Calculated properties

Task: estimate the HSE06+D3(BJ) result for Ti2V2SSe7 (P3m1) (on the lattice of Ti2Mo2SSe7).
Answer: magnetic moment 0.17 Bohr magnetons per atom

Task: estimate the rev-vdW-DF2 result for VZrHfSe₆ (R3) (cell parameters taken from HfZrTaSe₆).
Answer: density of states within about 0.2 eV of the Fermi energy 0.537 states/eV per atom, spin polarisation near the Fermi level 79.26 % and largest atomic spin magnetic moment 1.234 μB

Q: What does BEEF-vdW give for Ga₂Rh₄VMg (P4/mmm)?
A: The density of states within about 0.2 eV of the Fermi energy is 0.791 states/eV per atom, the spin polarisation near the Fermi level is 54.43 %, the largest atomic spin magnetic moment is 0.660 μB, the spin-orbit-induced magnetic anisotropy energy (positive for an easy axis) is 0.032 meV/atom, the magnetocrystalline anisotropy energy density (positive for an easy axis) is 0.358 MJ/m³ and the M_orb for the most magnetic atomic species is -0.009 μB.

Q: What does HSE06 give for TaLa₃S₇ (Cmcm) (biaxial ε_∥ = +2%, (001) plane)?
A: The volume is 24.8 Å^3/atom.